Computed values

HfSe2 [Fm-3m, #225] | LDA | density of electronic states g(E) within roughly 0.2 eV on either side of the Fermi level: 0.307 states/eV per atom | ⟨v_F⟩: 5.674 10⁵ m/s | structural energy difference relative to the P21/c form: 266.0 meV/atom
AuSbTe2 [P3m1, #156] | LDA | density of electronic states g(E) within roughly 0.2 eV on either side of the Fermi level: 0.355 states/eV per atom
AlGaNAs [P3m1, #156] | r²SCAN | density of electronic states g(E) within roughly 0.2 eV on either side of the Fermi level: 0.110 states/eV per atom
BaCaCu2Se4 [P4/mmm], on the lattice of SrCaCu2Se4 | r²SCAN | density of electronic states g(E) within roughly 0.2 eV on either side of the Fermi level: 0.303 states/eV per atom
Ni3PtGe2Si2 [Pm, #6] | GGA-PBEsol | density of electronic states g(E) within roughly 0.2 eV on either side of the Fermi level: 0.307 states/eV per atom
In2CuAg [Pmm2, #25], at 8 GPa | WC | density of electronic states g(E) within roughly 0.2 eV on either side of the Fermi level: 0.267 states/eV per atom | ⟨v_F⟩: 9.524 10⁵ m/s
Ni3Sn [P63/mmc] | r²SCAN (remark: doubtful) | density of electronic states g(E) within roughly 0.2 eV on either side of the Fermi level: 0.545 states/eV per atom
Al2InBN4 [P3m1, #156] | LDA | density of electronic states g(E) within roughly 0.2 eV on either side of the Fermi level: 0.145 states/eV per atom
NbP [F-43m, #216] | GGA-PBE | density of electronic states g(E) within roughly 0.2 eV on either side of the Fermi level: 1.115 states/eV per atom | ⟨v_F⟩: 2.853 10⁵ m/s | structural energy difference relative to the I41md form: 957.8 meV/atom
AlBiMnTe4, nanosheet | RPBE (remark: doubtful) | density of electronic states g(E) within roughly 0.2 eV on either side of the Fermi level: 0.122 states/eV per atom | spin polarization near E_F: 82.33 %
beta-Mo2N | WC | density of electronic states g(E) within roughly 0.2 eV on either side of the Fermi level: 0.676 states/eV per atom
Al3Cd5 [Amm2, #38], -0.5% biaxial strain in the (001) plane | optB86b-vdW | density of electronic states g(E) within roughly 0.2 eV on either side of the Fermi level: 0.361 states/eV per atom
SnAl3IrMn3 [P-6m2, #187] | r²SCAN | density of electronic states g(E) within roughly 0.2 eV on either side of the Fermi level: 0.743 states/eV per atom | spin polarization near E_F: -47.83 % | largest on-site spin moment: 3.317 μB
bcc Ni | LDA | density of electronic states g(E) within roughly 0.2 eV on either side of the Fermi level: 1.867 states/eV per atom | ⟨v_F⟩: 2.856 10⁵ m/s
SnSi2 [I4/mmm, #139], -2.25% biaxial strain in the (110) plane, other dimensions held | GGA-PBE | density of electronic states g(E) within roughly 0.2 eV on either side of the Fermi level: 0.442 states/eV per atom | ⟨v_F⟩: 13.24 10⁵ m/s
AlSn2 [I4/mmm, #139] | GGA-PBE | density of electronic states g(E) within roughly 0.2 eV on either side of the Fermi level: 0.568 states/eV per atom
Cu2Pt [P-3m1, #164], on the lattice of PtNi2 | GGA-PBE | density of electronic states g(E) within roughly 0.2 eV on either side of the Fermi level: 0.354 states/eV per atom | ⟨v_F⟩: 8.309 10⁵ m/s
Nb3BaO6 [R3m, #160], +1% uniaxial strain along [0001] | GGA-PBE | density of electronic states g(E) within roughly 0.2 eV on either side of the Fermi level: 0.357 states/eV per atom
NbSnS4 [P3m1] | WC | density of electronic states g(E) within roughly 0.2 eV on either side of the Fermi level: 0.378 states/eV per atom
TaHfLi2 [Pmm2, #25] | LDA | density of electronic states g(E) within roughly 0.2 eV on either side of the Fermi level: 0.618 states/eV per atom | ⟨v_F⟩: 4.545 10⁵ m/s
ZrCuO3 [R3, #146] | GGA-PBEsol (remark: not the ground state) | density of electronic states g(E) within roughly 0.2 eV on either side of the Fermi level: 0.881 states/eV per atom | largest on-site spin moment: 0.537 μB
CsCl-type CuY | LDA | density of electronic states g(E) within roughly 0.2 eV on either side of the Fermi level: 0.581 states/eV per atom | ⟨v_F⟩: 5.864 10⁵ m/s
Ti3SiGe4 [P3m1, #156], on the lattice of Sn3SiGe4 | GGA-PBE | density of electronic states g(E) within roughly 0.2 eV on either side of the Fermi level: 0.516 states/eV per atom | spin polarization near E_F: 21.59 %
PtSi [P63mc, #186] | GGA-PBE | density of electronic states g(E) within roughly 0.2 eV on either side of the Fermi level: 0.310 states/eV per atom | ⟨v_F⟩: 9.595 10⁵ m/s | G_VRH: 9.68 GPa | Hill Young's modulus E_H: 28.14 GPa | structural energy difference relative to the Pnma form: 271.1 meV/atom | Hill-averaged Poisson ratio: 0.454